Simulation summary

AM05 run on MoN2Ti (P3m1, No. 156) finished: ΔE_f = -1.3 eV per atom
PBE+D3(BJ) run on Mo2S7SeW2 (Pm, No. 6) finished: ΔE_f = -0.9 eV per atom
r²SCAN run on AuIn3Ni2 (Cmmm, No. 65) finished: ΔE_f = -0.2 eV per atom
r2SCAN+rVV10+SOC run on Sn4C3Ge (P3m1) (remark: doubtful: it includes the strain energy of another functional's geometry) finished: ΔE_f = 0.7 eV per atom
revTPSS run on H2Hg2O5Si (Imm2, No. 44) (remark: doubtful: it includes the strain energy of another functional's geometry) finished: ΔE_f = -1.1 eV per atom
GGA-PBE run on GeO4Sn (I4_1md, No. 109) finished: ΔE_f = -1.6 eV per atom
PET-OMAD-S (machine-learned potential) run on Al6P5N (P31m) finished: ΔE_f = -0.6 eV per atom
PET-OMAD-S (machine-learned potential) run on ScAlB2N4 (R3m) finished: ΔE_f = -1.0 eV per atom
GGA-PBE run on Ga8P7Sb (Cm) finished: ΔE_f = -0.3 eV per atom
DFT-LDA run on Nb2SSe2Te (P3m1, No. 156) finished: ΔE_f = -0.9 eV per atom
r²SCAN run on B4Ge (R-3m) finished: ΔE_f = 0.3 eV per atom
DFT-LDA run on CsPbF3 (Amm2) (remark: doubtful: it includes the strain energy of another functional's geometry) finished: ΔE_f = -2.7 eV per atom
GGA-PBE run on Ge3N8Si3 (R-3m, No. 166) (remark: doubtful) finished: ΔE_f = -0.4 eV per atom
PET-OMAD-S (machine-learned potential) run on beta-P4Ru finished: ΔE_f = -0.5 eV per atom
MACE-MPA-0 (machine-learned potential) run on BaGe2O6Pb (P4/mmm, No. 123) finished: ΔE_f = -1.8 eV per atom
r²SCAN run on MgZn2O3 (P3m1), P3m1 order with 33% unlike pairs (remark: doubtful: it includes the strain energy of another functional's geometry) finished: ΔE_f = -2.1 eV per atom
PBEsol+D3 run on GaAlSbAs (R3m) finished: ΔE_f = -0.2 eV per atom
GGA-PBEsol run on BiNiO3 (P4mm) finished: ΔE_f = -1.0 eV per atom
rev-vdW-DF2 run on Ge2HfO6Zr (Pmm2, No. 25) (remark: doubtful: it includes the strain energy of another functional's geometry) finished: ΔE_f = -2.5 eV per atom
GGA-PBE run on GaInPSb (I-4m2, No. 119) finished: ΔE_f = -0.1 eV per atom
GGA-PBE run on Ag3Cu2PdSn2 (R3m, No. 160) (remark: doubtful: it includes the strain energy of another functional's geometry) finished: ΔE_f = 0.0 eV per atom
SevenNet-0 (machine-learned potential) run on BaO6SrZr2 (Cmmm, No. 65) finished: ΔE_f = -3.3 eV per atom
GGA-PBE run on AsScSe2Te2 (P-6m2, No. 187) (remark: doubtful: it includes the strain energy of another functional's geometry) finished: ΔE_f = -0.5 eV per atom
PET-OMAD-S+D3(BJ) (machine-learned potential) run on As2PbSn (R3m, No. 160) finished: ΔE_f = 0.1 eV per atom
SCAN run on Ga2IN (P-6m2, No. 187) (remark: doubtful: it includes the strain energy of another functional's geometry) finished: ΔE_f = 0.1 eV per atom
GGA-PBE run on Al2AsIn2Sb3 (Pmm2, No. 25) (remark: doubtful: it includes the strain energy of another functional's geometry) finished: ΔE_f = -0.2 eV per atom
GGA-PBE run on MoP4TaW2 (Cm, No. 8) (remark: doubtful: it includes the strain energy of another functional's geometry) finished: ΔE_f = -0.6 eV per atom
PBE+U run on Rb2VO3 (Cmce) finished: ΔE_f = -2.2 eV per atom
GGA-PBEsol run on AlBi2O6Sc (P4/mmm, No. 123) (remark: doubtful: it includes the strain energy of another functional's geometry) finished: ΔE_f = -2.0 eV per atom
PET-OMat-S (machine-learned potential) run on Co3Ge3TaTi2 (Amm2, No. 38) finished: ΔE_f = -0.5 eV per atom
GGA-PBEsol run on Li2O6OsTa (R3, No. 146) finished: ΔE_f = -2.0 eV per atom
WC run on O6PbSrZr2 (Pmm2, No. 25) (remark: doubtful: it includes the strain energy of another functional's geometry) finished: ΔE_f = -3.0 eV per atom